Within r²SCAN+SOC, the point defect Ta_{Ti} in CoSiTi in P-62m (sublattice concentration 1/9) is found to have a substitution energy E_sub of 0.49 eV.

A thin film exposing the (110) face of La5ScZn4 (ca. 8 Å thick) was studied in PBEsol, where its workfunction equals 3.12 eV.

Hf2InMn in P4/mmm was studied in PET-OMat-S (machine-learned potential), where its bulk elastic modulus equals 110 GPa.

Within WC, AgRh2Zr2(100) surface in P4/mbm (film thickness 7.5 Å) (remark: doubtful: it includes the strain energy of another functional's geometry) is found to have a surface energy σ of 2.10 J/m².

F2O6ScSe2Y in Pm was studied in r2SCAN, where its mixing enthalpy with respect to P21/m YSeO3F and P21/m ScSeO3F equals 21.82 meV per atom.

The (110) surface of Pd2AuZn in Fm-3m (8.8 Å film) was studied in WC, where its DOS within ~0.2 eV of EF equals 0.258 states/eV per atom.

The point defect Co_{Cr} (next to 8 Cr) in Cr5V3 in Im-3m (sublattice concentration 1/20) was studied in LDA, where its DOS within ~0.4 eV of EF equals 0.806 states/eV per atom.

The point defect Va_{Sc}[0] (site 2 of 2) in GaN5Sc2Y2 in R3m (30-site supercell) was studied in r2SCAN, where its mean outward displacement of first-shell atoms from the defect site equals 0.169 Å and its maximum host-atom displacement equals 0.177 Å.